{"compound": "Pb2SeSO6", "space_group": "Pm", "system": "+2% equibiaxial strain in (010)", "method": "SevenNet-0 (machine-learned potential)", "energy relative to the unstrained cell [meV/atom]": 2.811, "mean in-plane stress, positive in tension [GPa]": 1.280}
{"compound": "C", "system": "sheet, -0.5% uniaxial strain in its plane, at right angles to a shortest lattice vector", "method": "MACE-MPA-0 (machine-learned potential)", "lowest optical phonon at the zone centre (negative if imaginary) [cm⁻¹]": 708.8}
{"compound": "Ga2AlAs3", "space_group": "Imm2", "system": "+1% biaxial strain in the (001) plane", "method": "DFT (PBEsol)", "hole mass (harmonic mean over directions) [m_e]": 0.118, "energy relative to the unstrained cell [meV/atom]": 1.456, "mean in-plane stress, positive in tension [GPa]": 1.079}
{"compound": "Ge3Si3N8", "space_group": "Cc", "system": "-0.5% biaxial strain in the (100) plane", "method": "PET-OMAD-S (machine-learned potential)", "energy relative to the unstrained cell [meV/atom]": 0.654, "mean in-plane stress, positive in tension [GPa]": -1.881}